Calculated properties

| Formula | Symmetry | Case | Method | Remark | Result |
|---|---|---|---|---|---|
| (001) rock salt lanthanum monotelluride surface | - | 9.7-Å-thick slab | RPBE | - | DOS near EF (about ±0.2 eV) 0.531 states/eV per atom |
| ZnCdV2O7 | C2, monoclinic | - | SevenNet-0 (machine-learned potential) | - | θD from elastic constants 261.2 K |
| Bi3As5 | R3m, rhombohedral | - | DFT (PBEsol) | - | DOS near EF (about ±0.4 eV) 0.214 states/eV per atom; enthalpy of mixing ΔH_mix with respect to pure R-3m bismuth and R-3m arsenic 12.39 meV/atom |
| Hf2ZrTiS8 | P2/m, monoclinic | neutral vacancy on the hafnium sublattice (VHf) (site 2 of 2), 24-atom cell, chemical potentials of the pure elements | PBE+D3(BJ) | - | defect formation energy 9.23 eV |
| delafossite copper indium oxide | R-3m, rhombohedral | neutral copper self-interstitial (Cu_i), -2% biaxial strain in the (0001) plane, 28-atom supercell | PBE+D4 | - | calculated E_LUMO − E_HOMO 0.000 eV |
| (100) ordered W0.5Mo0.5N surface | Pnnm, orthorhombic | 9.8-Å-thick slab | DFT (LDA) | - | DOS near EF (about ±0.2 eV) 0.472 states/eV per atom |
| Mg2In3AlO8 | R-3m | neutral In-on-Mg antisite, 28-atom cell | DFT (PBEsol) | - | average outward breathing displacement of the defect's nearest neighbours 0.073 angstrom; maximum host-atom displacement 0.081 angstrom |
| PbBr2 | Pnma | sheet, 2 layers | HSE06@PBE | - | calculated bandgap energy 3.48 eV |
| diamond cubic Si | Fd-3m | (110) surface, 9.7 Å film, hydrogen-capped | PET-OMat-S (machine-learned potential) | - | γ (relative to bulk and molecular H2) 0.086 J m⁻² |
| BaNi2PAs | I4mm, tetragonal | - | PET-OMat-S (machine-learned potential) | - | isotropic shear modulus μ (Hill approximation) 28.78 GPa; Hill Young's modulus EH 75.66 GPa; c11 125.3 GPa; c12 22.94 GPa; c13 56.72 GPa; c33 88.63 GPa |
| RhPbBi | Ima2, orthorhombic | - | PET-OMAD-S (machine-learned potential) | - | volume per atom 22.1 Å^3/atom |
| HfZr5N6 | P2/m | C substituting for N (site 2 of 4), 1 in 12 | DFT (PBEsol) | - | cell length a 5.581 angstrom; b 3.221 angstrom; unit cell dimension c 7.881 angstrom; average distance from the dopant site to its 6 nearest neighbors 2.268 angstrom; volumetric strain based on volume per atom 0.660 % |
| Si2N2O | Cmc21 | (110) surface, 9.4 Å film | PBE+D2 | - | calculated bandgap energy 3.58 eV |
| (100) Zn3O2S surface | Imm2, orthorhombic | 5.2-Å-thick slab | PBE+D3(BJ) | - | surface energy 0.88 J m⁻² |
| GeSb2Se4 | - | arsenic replacing selenium (AsSe) (next to 3 Sb) in a sheet, doped with 25% arsenic, biaxially strained in-plane by +2.4% | PBE+D2 | doubtful | electron work function 5.73 eV |
| In2Ga2P2SbAs | Pm | - | PET-MAD-S 1.6+D3(BJ) (machine-learned potential) | - | volume per atom 25.2 Å^3/atom |
| (11-20) TiMoN surface | P3m1, trigonal | 6.0-Å-thick slab | DFT (PBEsol) | - | average nearest-neighbor distance 1.993 angstrom; geometric slab thickness excluding atomic radii 4.428 angstrom; minimum atomic pair distance r_min 1.929 angstrom |
| Cu2Co2AsSb | P4mm, tetragonal | neutral vacancy on the arsenic sublattice (VAs), 24-atom supercell | DFT (PBE) | doubtful | net spin magnetisation per cell 0.001 μ_B |
| gallium phosphate (GaPO4) | I-4, tetragonal | arsenic replacing phosphorus (AsP), 1/5 substitution | DFT (PBE) | doubtful | substitution energy 3.95 eV |
| 1T-hafnium disulfide | - | 2D sheet, 2-layer slab | DFT (PBE) | - | ionisation energy 6.55 eV |
| zinc gallate spinel | - | copper replacing zinc (CuZn), 1/4 substitution | DFT (PBEsol) | - | substitution energy 2.73 eV |
| W3Ge2Si4 | C2/m, monoclinic | - | DFT (PBEsol) | without LO-TO splitting | highest Γ-point phonon frequency 413 cm-1 |
| W2MoSi6 | C222 | (001) surface, 6.6 Å film | DFT (PBEsol) | - | average nearest-neighbor distance 2.514 angstrom; geometric slab thickness excluding atomic radii 4.521 angstrom; minimum atomic pair distance r_min 2.441 angstrom |
| B20 PtAl | P2_13, cubic | lead replacing aluminum (PbAl), 1/16 substitution | DFT (PBEsol) | - | substitution energy 2.96 eV |